| crystal | system | method | remark | binding energy (positive if bound) relative to interstitial H 4.5 Å into the amorphous Si2N2O (Fermi level at the VBM of Si) [eV] | binding energy (positive if bound) relative to interstitial H 4.5 Å into the amorphous Si2N2O (Fermi level at mid-gap of Si) [eV] | binding energy (positive if bound) relative to interstitial H 4.5 Å into the amorphous Si2N2O (Fermi level at the CBM of Si) [eV] |
|---|---|---|---|---|---|---|
| Si dangling bond (backed by two N and one O) with added H near the interface of Si2N2O on Si(001) | within non-crystalline Si2N2O, 3.5 Å from interface no. 1 | r2SCAN | one site in one model; a lower structure may be missing; not checked against measurements | 0.77 | 1.15 | 1.53 |